Computed values

crystal, space group, method, conduction-band effective mass [m_0]
triclinic C4H4Cl2, P-1, MS-PBEl, 1.47